Formula, Case, Functional, Remark, Result
the reaction SiH3CH3* → SiH2CH3* + H* on Si-terminated C54-TiSi2(111) precovered with 1.7 C6H6 per nm², 1.82 nm² cell, harmonic transition-state theory on r2SCAN+rVV10//rev-vdW-DF2, the same calculation in rev-vdW-DF2 missed its lab check on clean surfaces' barriers, "log10 kb (s⁻¹ per site, unit coverages) at 300 °C 8.9"
the reaction SiH3CH3* → CH3* + SiH3* on Si-terminated Mo3Si(110) precovered with 5.9 I per nm², 1.35 nm² cell, harmonic transition-state theory on RPBE//rev-vdW-DF2, "an adsorbed state may be short-lived; the layer rearranges into a higher form than its reference, and a lower one may exist", "log10 kb (s⁻¹ per site, unit coverages) at 300 °C 10.5"
elementary step BH3* + I* ⟶ BH2* + HI* on I-precovered Mo(321) at 6.3 I per nm², cell cross-section 1.11 nm^2, harmonic transition-state theory on rev-vdW-DF2, "this method missed its lab check on clean surfaces' barriers; an adsorbed state may be short-lived; the barrier may be too high, as the path starts above the reactants' lowest state; the layer rearranges into a higher form than its reference, and a lower one may exist", "log10 kb (s⁻¹ per site, unit coverages) at 300 °C 5.5"
elementary step CH3OH* → CH3O* + H* on CO-covered Ir(111) with 7.8 preadsorbed CO per nm², cell cross-section 1.03 nm^2, harmonic transition-state theory on RPBE//rev-vdW-DF2, "the layer rearranges into a higher form than its reference, and a lower one may exist", "log10 kb (s⁻¹ per site, unit coverages) at 300 °C 8.7; log10 of the unblocked reaction probability per gas-surface encounter at 300 °C (no blocking by the layer) -16.8"
surface reaction HCOOH(ads) → HCO(ads) + OH(ads) on CO-covered Ru(10-15) (8.9 CO per nm²), cell cross-section 1.35 nm^2, harmonic transition-state theory on RPBE//rev-vdW-DF2, "the layer rearranges into a higher form than its reference, and a lower one may exist; the barrier may be too high, as the path starts above the reactants' lowest state; the search may have missed a lower arrangement of the layer", "log10 kb (s⁻¹ per site, unit coverages) at 300 °C 1.9"
surface reaction Al(Me-amd)(C2H5)2* ⟶ Al(C2H5)2* + Me-amd* on an Al-terminated NiAl(100) slab, "Me-amd: N,N'-dimethylacetamidinate", harmonic transition-state theory on rev-vdW-DF2, this method missed its lab check on barriers, "log10 kb (s⁻¹ per site, unit coverages) at 300 °C 5.8; log10 of the reaction probability per gas-surface collision at 300 °C 0.0"
reaction SiCH3* + H* → CH4* + Si* on Si-terminated tetragonal MoSi2(112) precovered with 14.5 O per nm², cell cross-section 1.24 nm^2, harmonic transition-state theory on rev-vdW-DF2, "this method missed its lab check on clean surfaces' barriers; the surface itself rearranges; the layer rearranges into a higher form than its reference, and a lower one may exist; the layer has a lower arrangement that the search missed; may include a further rebuilding of the surface", "log10 kb (s⁻¹ per site, unit coverages) at 300 °C -3.4"
"CoCl2(ads) → CoCl(ads) + Cl(ads) on CoSi2(111) (Si termination, I precoverage 6.3 nm⁻²)", cell cross-section 1.12 nm^2, harmonic transition-state theory on optB88-vdW//rev-vdW-DF2, "the same calculation in rev-vdW-DF2 missed its lab check on clean surfaces' barriers; the layer has a lower arrangement that the search missed; the saddle has no imaginary mode on a rigid slab; counts from the reactant's rearranged layer; the top may be too high, as its layer is in a higher form than the reactant's", "log10 kb (s⁻¹ per site, unit coverages) at 300 °C -0.1; log10 of the unblocked reaction probability per gas-surface encounter at 300 °C (no blocking by the layer) 0.0"
reaction SiH3Cl* → SiH2Cl* + H* on Ni-terminated δ-Ni2Si(100) (axes b < a < c) precovered with 2.9 PF3 per nm², cell cross-section 1.05 nm^2, harmonic transition-state theory on rev-vdW-DF2, "this method missed its lab check on clean surfaces' barriers; the layer rearranges into a higher form than its reference, and a lower one may exist", "log10 kb (s⁻¹ per site, unit coverages) at 300 °C 9.9"
I loss from SiH2I2* to give SiH2I* and I* on the Si-terminated (112) facet of tetragonal-phase WSi2 already covered by 5.6 I adatoms per nm², cell cross-section 1.24 nm^2, harmonic transition-state theory on rev-vdW-DF2, "this method missed its lab check on clean surfaces' barriers; the surface itself rearranges; the layer rearranges into a higher form than its reference, and a lower one may exist; an adsorbed state may be short-lived; the layer has a lower arrangement that the search missed; may include a further rebuilding of the surface", "log10 kb (s⁻¹ per site, unit coverages) at 300 °C 3.5"
reaction IrF* → Ir* + F* on Al/Ir-terminated IrAl(110) precovered with 15.6 Al per nm², cell cross-section 1.02 nm^2, harmonic transition-state theory on RPBE//rev-vdW-DF2, "the surface itself rearranges; no saddle, as the path falls straight to the products", "log10 kb (s⁻¹ per site, unit coverages) at 300 °C 2.1"
"Al(CH3)3* dissociation to Al(CH3)2* + CH3* on Sc-precovered Al3Sc(111) (Al/Sc termination, 10.3 Sc adatoms nm⁻²)", cell cross-section 1.16 nm^2, harmonic transition-state theory on rev-vdW-DF2, "this method missed its lab check on clean surfaces' barriers; the barrier may be too high, as the path starts above the reactants' lowest state", "log10 kb (s⁻¹ per site, unit coverages) at 300 °C 6.8"
"SiHCl3(ads) → SiHCl2(ads) + Cl(ads) on RhSi(011) (MnP structure, b < a < c), Si termination, Si precoverage 12.6 nm⁻²", cell cross-section 1.58 nm^2, harmonic transition-state theory on optB88-vdW//rev-vdW-DF2, the same calculation in rev-vdW-DF2 missed its lab check on clean surfaces' barriers; the surface itself rearranges; the search may have missed a lower arrangement of the layer; the saddle is mainly another motion than the bond's breaking, "log10 kb (s⁻¹ per site, unit coverages) at 300 °C 0.9"
the reaction Ru(chd)* → Ru(cyclo[CH2CHCHCHCHCH])* + H* on Al/Ru-terminated RuAl(110), "chd: 1,3-cyclohexadiene", harmonic transition-state theory on r2SCAN+rVV10//rev-vdW-DF2, "the same calculation in rev-vdW-DF2 missed its lab check on barriers; an adsorbate's ring lies on the surface, and has nearly left its metal; the barrier may be too low, as DFT didn't follow the whole path; the slab's lower magnetic state isn't used", "log10 kb (s⁻¹ per site, unit coverages) at 300 °C 3.4"
reaction MoH2(NH3)Cp2* → MoH2Cp2* + NH3* on Mo/N-terminated β-Mo2N(001), -, harmonic transition-state theory on r2SCAN+rVV10//rev-vdW-DF2, "the same calculation in rev-vdW-DF2 missed its lab check on barriers; an adsorbate's ring lies on the surface, and has nearly left its metal; the program warned about an electronic state; the barrier may be far too high, as the path may not begin at the reactant's lowest pose", "log10 kb (s⁻¹ per site, unit coverages) at 300 °C -4.4"
"SiHCl3(ads) → SiHCl2(ads) + Cl(ads) on NbSi2(10-12) (Si termination, I precoverage 5.2 nm⁻²)", cell cross-section 1.53 nm^2, harmonic transition-state theory on optB88-vdW//rev-vdW-DF2, the same calculation in rev-vdW-DF2 missed its lab check on clean surfaces' barriers, "log10 kb (s⁻¹ per site, unit coverages) at 300 °C -7.3; log10 of the unblocked reaction probability per gas-surface encounter at 300 °C (no blocking by the layer) -13.5"